Computed values

CsNiCoCl6 (P312) was studied in r²SCAN+U+rVV10, where its formation energy equals -1.16 eV per atom.
ScMg2 (P6/mmm) was studied in r²SCAN, where its daylight through a 10 nm film equals 38 %, its width of hyperbolic range equals 0.00 eV and its mean interband ε2 from 800 to 2500 nm equals 37.
Tl2AgCrI6 (R3) was studied in r²SCAN+U+rVV10, where its magnetisation equals 0.098 T.
Within r²SCAN+U shifted to the HSE06 gap, YCoFeO5 (P2_1/c) is found to have a refractive index at long wavelengths of 2.50, an electronic permittivity of 6.26, a refractive index at 589 nm of 2.99, a birefringence at long wavelengths of 0.310, a birefringence at 589 nm of 0.894 and an onset of direct absorption at 1 per μm of 2.12 eV.